| compound | system | functional | remark | result |
|---|---|---|---|---|
| the aqueous cleavage of the Ge-Si bond of Ge(OH)3-SiH3 (a cluster model of SiGe) by water | 3 further explicit waters, in pure water, associative path | ωB97M-V/SMD//B3LYP-D4 | this method missed its lab check; ωB97M-V's barriers for Ge and SiGe are far above those from measured etch rates | gas-phase electronic contribution to ΔG‡ at 25 °C 140.4 kJ mol⁻¹; continuum solvation contribution to the Gibbs energy of activation at 25 °C -14.9 kJ mol⁻¹; ZPE correction to the activation free energy at 25 °C 2.0 kJ mol⁻¹; ΔH$_{therm}$ contribution to ΔG‡(25 °C) -3.3 kJ mol⁻¹; entropy correction (-TΔS) to the Gibbs activation energy at 25 °C 47.7 kJ mol⁻¹ |
| methyl-terminated amorphous SiO$_2$ with residual OH (2.8 Si-CH$_3$ and 1.4 OH per nm²), a model of SiOCH | reaction CF3COOH → O2CCF3* + H* (opening one of the surface's Si-O bonds), in-plane cell area 1.45 nm² | rev-vdW-DF2//r2SCAN+rVV10 | r2SCAN+rVV10 missed its lab check on barriers; one patch of a glass that a learned potential made; the slab may have a lower form | surface reaction barrier starting from the adsorbed state 1.54 eV; E$_{TS}$ − E(separated reactants) 0.78 eV |